First-principles data

BeCN₂ in I4̄2d, (110) surface plane, 8.1 Å film; HSE06; electron affinity 1.4 eV
Pb₂RuBiO₆, film with its surfaces parallel to the (001) planes, about 8 Å thick (on the ordered crystal's own axes), with Ba for the outermost Pb; HSE06; electron affinity 1.6 eV
Fr₅AuBr₄ in I4/mmm, (100) surface plane, 10.3 Å film; HISS; electron affinity 1.5 eV
Te₂Se in P6₃mc, two-dimensional (2D) nanosheet, 2 layers; PBEsol+D3(BJ)+SOC (remark: doubtful); electron affinity 5.5 eV
wurtzite AlAs in P6₃mc, (112̄0) surface plane, 14.0 Å film; PBEsol; electron affinity 4.0 eV; vs lab value: AlAs (zincblende, F-43m): electron affinity = 3.5 eV (298 K)
Sn5HgSe6 in C2/m, (010) surface, 12.5 Å film; r²SCAN; electron affinity 3.9 eV
BeZnS2 in I-42d, (110) surface, 5.4 Å film; r²SCAN; electron affinity 3.6 eV
CdS in R3m, (112̄0) surface plane, 6.2 Å film; N12-SX; electron affinity 3.5 eV; vs lab value: CdS (P63mc): electron affinity = 4.5 eV
SnBr₂ in P3̄m1, two-dimensional (2D) nanosheet, 4 layers; LDA; electron affinity 4.7 eV
Cs₂Pb₂STe₂ in C2/m, (010) surface plane, 13.1 Å film; PBEsol; electron affinity 2.3 eV
BaSn2O3 in Imma, (001) surface, 5.1 Å film; HSE06; electron affinity 2.6 eV
Cd₂Zn₂S₃Te in R3m, (112̄0) surface plane, 8.1 Å film; N12-SX; electron affinity 3.4 eV